DFT results

formula; space group; system; theory; remark; result
Si2C3; No. 74; -; r2SCAN+D3(BJ); doubtful: the k-mesh, or the interpolation on it, may be too coarse; density of states within about 0.2 eV of the Fermi level 0.195 states/eV per atom
Ti5MoCo4; No. 123; -; SevenNet-0 (machine-learned potential); -; "shear modulus (Hill average) 20.15 GPa; Young's modulus (Hill average) 58.21 GPa; elastic constant C11 211.0 GPa; elastic constant C12 158.8 GPa; elastic constant C13 156.8 GPa; elastic constant C33 200.0 GPa"
HfZrNi4Si4; No. 65; -; r²SCAN; -; density of states within about 0.2 eV of the Fermi level 0.542 states/eV per atom
ordered InSb0.5As0.5; No. 187; -; PBEsol; -; volume 25.3 Å³/atom
Cd5Mg3S7Te; Cm; -; M11; -; "onset of strong absorption (10 per μm) 7.653 eV; reflectance at 589 nm 8.751 %; refractive index at 589 nm 1.840; extinction coefficient at 589 nm 0.000; refractive index at 193 nm 2.122; extinction coefficient at 193 nm 0.000"
TaW3C2N2; Cm; +0.8% uniaxial strain along [001]; SCAN; -; density of states within about 0.2 eV of the Fermi level 0.211 states/eV per atom
InSbSSe2; No. 156; +1% uniaxial strain along [11-20], other dimensions held; r2SCAN+rVV10; -; "onset of strong absorption (10 per μm) 1.752 eV; reflectance at 589 nm 48.19 %; refractive index at 589 nm 4.585; extinction coefficient at 589 nm 2.051; refractive index at 193 nm 1.083; extinction coefficient at 193 nm 1.605"
Ti3TaCo4Al4; No. 25; -; EAM (force field); doubtful: it relaxed to a cell whose proportions differ from the given one's by over 8%; "shear modulus (Hill average) 40.38 GPa; Young's modulus (Hill average) 110.2 GPa; Poisson's ratio (Hill average) 0.364; longitudinal speed of sound in a polycrystal 5.533 km/s; transverse speed of sound in a polycrystal 2.555 km/s; elastic Debye temperature 347.9 K"